Calculated properties

Formula & Case & Theory & Remark & Result \\
\hline
clean (001)-oriented monoclinic HfO₂ surface & surface Hf atom (bonded to 6 O, and to Cl of the adsorbate; 1.0 Å below the adsorbate-free surface's top heavy atom) beside reacted Si2Cl6 (split into Cl4Si2 (on O) and 2 × Cl (on Hf)), coverage 0.95 per nm² & r2SCAN ΔSCF on r2SCAN+rVV10 geometries & its lab check passed, but had no case like this; the surface is metastable, as it has a lower form; other products may be lower; less sure for a transition metal in a compound & Hf 4f7/2 relative binding energy (substrate line set to zero) 0.15 eV; Hf 4f7/2 initial-state shift vs. the substrate line 0.11 eV; Hf 4f7/2 final-state shift vs. the substrate line 0.04 eV \\
amorphous Ta₂O₅ surface with OH at an areal density of 4.7 nm⁻² & Hf atom (in C6H16HfN2; bonded to 2 N, and to 3 O of the surface) of the adsorbed product of the step O-H* + O-Hf(NEtMe)3* → (O)2Hf(NEtMe)2* + HNEtMe (earlier: Hf(NEtMe)4 binds at O-H and loses NEtMe as HNEtMe), coverage 0.79 per nm² & PBEsol ΔSCF on r2SCAN+rVV10 geometries & not checked against measurements; one small patch, and a learned potential made the glass; the surface is metastable, as it has a lower form; the product may have lower forms; less sure for a transition metal in a compound & ΔBE(Hf 4f7/2) vs. Hf bonded to 4 N in Hf(NEtMe)4(g) 0.22 eV \\
NH₂- and NH-covered beta-phase Si₃N₄(0001) (6.0 and 6.0 per nm², respectively) & Hf atom (in a molecule with no bond to the surface; bonded to 3 N and 5 C) of intact adsorbed HfCp(NMe2)3, coverage 0.67 per nm² & HSE06 ΔSCF on r2SCAN+rVV10 geometries & not checked against measurements; less sure for a transition metal in a compound & ΔBE(Hf 4f7/2) relative to Hf bonded to 3 N and 5 C in HfCp(NMe2)3(g) -0.71 eV \\
OH-terminated anatase TiO₂(001) (4.7 terminal OH nm⁻²) & Hf atom (bonded to 4 N, and to 2 O of the surface) of intact adsorbed Hf(NMe2)4, coverage 0.78 per nm² & HSE06 ΔSCF on r2SCAN+rVV10 geometries & not checked against measurements; the real surface's full reconstruction is left out; at best metastable, as a reacted form is lower; less sure for a transition metal in a compound & Hf 4f7/2 chemical shift ΔEB relative to Hf with 4 N nearest neighbours in Hf(NMe2)4 vapour 1.26 eV \\
clean (0001) surface of hexagonal La₂O₃ & Hf atom (bonded to 4 Cl, and to O of the surface) of intact adsorbed HfCl4, coverage 0.83 per nm² & PBEsol ΔSCF on r2SCAN+rVV10 geometries & not checked against measurements; a little less sure, as it converged slowly; less sure for a transition metal in a compound & Hf 4f7/2 CLS relative to Hf coordinated to 4 Cl in an isolated HfCl₄ molecule -2.68 eV \\
amorphous InGaZnO₄ surface with OH at an areal density of 6.9 nm⁻² & Hf atom (in C12H33HfN4; bonded to 4 N, and to 2 O of the surface) of reacted Hf(NEtMe)4 (turned into C12H33HfN4 (with H from the slab, on Ga and O)), coverage 0.43 per nm² & PBEsol ΔSCF on r2SCAN+rVV10 geometries & not checked against measurements; one small patch, and a learned potential made the glass; the surface is metastable, as it has a lower form; other products may be lower; less sure for a transition metal in a compound & ΔBE(Hf 4f7/2) vs. Hf bonded to 4 N in Hf(NEtMe)4(g) 0.09 eV \\